Computed values

Formula & Symmetry & Method & Remark & Bulk over shear modulus & Longitudinal sound speed [km/s] & Transverse sound speed [km/s] & Mean sound speed [km/s] & Debye temperature [K] & Minimum lattice thermal conductivity [W/(m K)] \\
\hline
Ho3Co2Ge3 & Cmcm, No. 63 & r2SCAN meta-GGA & metallic, and in good metals electrons carry most of the heat & 1.50 & 4.58 & 2.72 & 3.01 & 338 & 0.79 \\